DFT results

rVV10 run on HgPSb [Cm] (remark: doubtful: it relaxed to a cell whose proportions differ from the given one's by over 8%) finished: bulk modulus K = 21 GPa
PBEsol run on HfZrMo2Si2 [I4mm] finished: bulk modulus K = 182 GPa
PBEsol run on InPt₂Y₂ [Immm] finished: bulk modulus K = 116 GPa
PET-MAD-S 1.6 (machine-learned potential) run on C₂InSnV₄ [P-6m2] finished: bulk modulus K = 141 GPa
PBEsol run on Zr4FePd [P4/mmm] finished: bulk modulus K = 130 GPa
HSE06 run on CaH₆IrK [F-43m] finished: bulk modulus K = 40 GPa
PET-MAD-S 1.6 (machine-learned potential) run on Ge₉PbSi₂ [P3m1] finished: bulk modulus K = 61 GPa
rVV10 run on Si₄TaTe₄Zr₃ [I4mm] finished: bulk modulus K = 53 GPa